crystal; case; theory; remark; result
β-phase Si₃N₄(0001) with surface group densities of 6.0 nm⁻² (NH₂) and 6.0 nm⁻² (NH); "reaction N-H* + N-SiH2I* → (N)2SiH2* + HI (later ligand exchange; following N-H* + SiH2I2 → N-SiH2I* + HI; the grafted Si is bonded to one NH of the surface), 1.50 nm² surface cell"; ωB97M-V//r²SCAN+rVV10 with a CCSD(T) cluster correction; r2SCAN+rVV10 missed its lab check on barriers; "activation barrier 0.75 eV; reverse barrier (from the adsorbed products) 0.72 eV; overall barrier (largest rise from any state to a later one, desorption included) 0.93 eV"
hydroxylated (101) surface of α-cristobalite SiO₂, 4.9 OH nm⁻², all single silanols; "reaction O-H* + Ru(EtCp)(dmpd) → O-Ru(dmpd)* + EtCpH (first ligand exchange; dmpd = 2,4-dimethylpentadienyl), 1.63 nm² surface cell"; HSE06-D3(BJ)//r²SCAN+rVV10; r2SCAN+rVV10 missed its lab check on barriers; "activation barrier (from the adsorbed state) 1.99 eV; transition-state energy (relative to the separated reactants) 0.83 eV; reverse barrier (from the adsorbed products) 0.71 eV; overall barrier (largest rise from any state to a later one, desorption included) 2.79 eV"
bare TiN(100); "reaction Mo(MeCp)(CO)2(NO) → O* + C8H7MoNO2* (Mo(MeCp)(CO)2(NO) = dicarbonyl(methylcyclopentadienyl)(nitrosyl)molybdenum) at a full inhibitor layer of acetic acid (bound by AcOH → C2H3O2* + ½ H2; 5.6 per nm²), less one molecule per cell,, 1.78 nm² cell"; optB88-vdW//r²SCAN+rVV10; "not checked against measurements; its electronic state is in doubt"; "activation barrier (from the adsorbed state) 0.48 eV; reaction energy (from the separated reactants to the adsorbed products) -2.56 eV"
H-terminated Ge(100)-(2×1) with one H per dimer atom; reaction Ge-H* + InMe3 → Ge-InMe2* + CH4 (ligand exchange on a hydrogen-ended surface), 1.28 nm² surface cell; RPBE//r²SCAN+rVV10; not checked against measurements; "activation barrier (from the adsorbed state) 0.90 eV; transition-state energy (relative to the separated reactants) 1.26 eV; reverse barrier (from the adsorbed products) 2.19 eV; overall barrier (largest rise from any state to a later one, desorption included) 1.26 eV"
clean Si(001)-2×1; "reaction PH3(g) → PH2* + H* (dissociative adsorption; PH2 goes to the Si atom and H to the Sb atom) at the two atoms of one dimer (bare Si and bare Sb), 2.36 nm² cell"; r²SCAN+rVV10; "this method missed its lab check on barriers; the adsorbed state is at another site"; activation barrier (from the adsorbed state) 1.45 eV
amorphous Al₂O₃ with 7.2 OH/nm²; "reaction O-H* + Mo(NtBu)2(NMe2)2 → O-Mo(NtBu)2(NMe2)* + HNMe2 (Mo(NtBu)2(NMe2)2 = bis(tert-butylimido)bis(dimethylamido)molybdenum) at a full inhibitor layer of aniline (bound by aniline + OH* → C6H6N* + H2O; 4.5 per nm²), less one molecule per cell,, 1.11 nm² supercell"; HSE06-D3(BJ)//r²SCAN+rVV10; "not checked against measurements; crowded by its periodic images; from a constrained structure, not a true saddle; one patch of a glass that a learned potential made; the slab has a lower form"; activation barrier (from the adsorbed state) 6.62 eV
Si(111) surface covered with adsorbed hydrogen; reaction SiCl2(g) + H* → SiHCl2* (insertion in a surface bond) at a surface Si atom, 1.15 nm² surface cell; ωB97M-V//r²SCAN+rVV10; not checked against measurements; "activation barrier (from the adsorbed state) 0.60 eV; transition-state energy (relative to the separated reactants) 0.32 eV; reverse barrier 2.04 eV; overall barrier (largest rise from any state to a later one) 0.60 eV"
Si(001)-2x1:H; reaction SiHCl(g) + H* → SiH2Cl* (insertion in a surface bond) at a surface Ge atom next to Si, 2.36 nm² surface cell; ωB97M-V//r²SCAN+rVV10 with a CCSD(T) cluster correction; "not checked against measurements; a lower path may exist"; "activation barrier (from the adsorbed state) 0.40 eV; transition-state energy (relative to the separated reactants) -0.35 eV; reverse barrier 2.17 eV"
hydroxylated m-ZrO₂(1̄11) surface (4.5 bridging OH/nm²); reaction Ru(PhEt)(Et-chd) → Ru(PhEt)* + Et-chd (Ru(PhEt)(Et-chd) = (1-ethyl-1,4-cyclohexadiene)(ethylbenzene)ruthenium), 1.33 nm² supercell; HSE06-D3(BJ)//r²SCAN+rVV10; "r2SCAN+rVV10 missed its lab check on barriers; a lower path may exist; a structure isn't fully relaxed"; "activation barrier (from the adsorbed state) 2.00 eV; transition-state energy (relative to the separated reactants) 0.65 eV"
amorphous HfO₂ with 6.7 OH/nm²; "reaction BuCCH → C6H9* + H* (by C-H scission; BuCCH = 1-hexyne), 1.19 nm² supercell"; ωB97M-V//r²SCAN+rVV10; "r2SCAN+rVV10 missed its lab check on barriers; one patch of a glass that a learned potential made"; "activation barrier (from the adsorbed state) 1.14 eV; transition-state energy (relative to the separated reactants) 0.10 eV"
AlN(10-10), with one NH2 on each top Al and one H on each top N; reaction N-H* + SiH(NMe2)3 → N-SiH(NMe2)2* + HNMe2 (first ligand exchange), 0.93 nm² cell; RPBE//r²SCAN+rVV10; "r2SCAN+rVV10 missed its lab check on barriers; other bonds change too"; "activation barrier (from the adsorbed state) 2.07 eV; transition-state energy (relative to the separated reactants) 2.60 eV; reverse barrier (from the adsorbed products) 2.00 eV; overall barrier (largest rise from any state to a later one, desorption included) 2.60 eV"
amorphous TiO₂ with 4.1 OH/nm²; reaction O-H* + Ru(EtCp)(dmpd) → O-Ru(EtCp)* + Hdmpd (Ru(EtCp)(dmpd) = (2,4-dimethylpentadienyl)(ethylcyclopentadienyl)ruthenium), 1.46 nm² supercell; r²SCAN+rVV10; "this method missed its lab check on barriers; a lower path may exist; one patch of a glass that a learned potential made"; "activation barrier (from the adsorbed state) 0.79 eV; transition-state energy (relative to the separated reactants) -0.63 eV"
H-covered Si(001)-2×1; reaction H* + H* → H2(g) (recombinative desorption) at the two atoms of one dimer (Si-H and C-H), 2.36 nm² cell; ωB97M-V//r²SCAN+rVV10; r2SCAN+rVV10 missed its lab check on barriers; "activation barrier 3.28 eV; reverse barrier (from the adsorbed products) 0.89 eV"
H-covered GaN(0001)-2×2 with N adatoms; "reaction GeH4(g) + H* → GeH3* + H2(g) (exchange with a surface group; the molecule's H atom bonds to the surface group's H atom, and the rest of the molecule stays on the surface) at a surface N adatom, 1.05 nm² cell"; RPBE//r²SCAN+rVV10; not checked against measurements; "activation barrier (from the adsorbed state) 1.72 eV; transition-state energy (relative to the separated reactants) 1.97 eV; reverse barrier (from an intermediate) 2.36 eV; overall barrier (largest rise from any state to a later one, desorption included) 1.97 eV"
Ta₂O₅ with an amorphous structure; reaction Ta-O + H2O → Ta-OH + H-O of one molecule with one Ta-O bond, one site chosen for a low-lying TS, d(Ta–O) = 2.06 Å, ∠Ta–O–Ta = 139°, 5 O on the attacked Ta, 2 Ta on the leaving O; r²SCAN on r²SCAN+rVV10 geometries; "barely checked against measurements; a learned potential made the glass; other bonds change too; probably about 0.2 eV too low, to judge by coupled cluster on molecules; the search is unsure in glasses with a metal; includes the molecule's move from another atom, where it may react more easily; the attacked bond doesn't fully break"; activation barrier (from the molecule's lowest state beside the bond) 0.37 eV
amorphous InGaZnO4 with 6.9 OH per nm²; "reaction O-TaCl4* + H2O → O-TaCl3(OH)* + HCl (co-reactant's ligand exchange; following O-H* + TaCl5 → O-TaCl4* + HCl; the grafted Ta is bonded to one O and one OH of the surface), 1.16 nm² cell"; rev-vdW-DF2//r²SCAN+rVV10; "r2SCAN+rVV10 missed its lab check on barriers; a higher saddle may lie on the way; one patch of a glass that a learned potential made; other bonds change too"; "activation barrier (from the adsorbed state) 1.10 eV; overall barrier (largest rise from any state to a later one, desorption included) 1.10 eV"